Simulation summary

r²SCAN+rVV10 predicts that V (110) on baddeleyite-type HfO2 (001) has a vertical distance across the interface of 1.30 angstrom.
r²SCAN+rVV10 predicts that the Pt (111)/hexagonal MoS2 (0001) interface (remark: this method failed a lab check: work of separation) has a W_sep of 1.04 J/m^2.
DFT (r2SCAN) gives NiPt deposited on HfSiO4 (remark: a learned potential made the glass) a workfunction of the detached gate metal of 4.92 eV and a work of adhesion W_ad for rigid separation of 0.920 J/m^2.
r²SCAN+rVV10 predicts that I4/mcm Mo2B(001) on F-43m GaP(110), fit 2 (remark: this method failed a lab check: work of separation) has a W_sep of 3.57 J/m^2.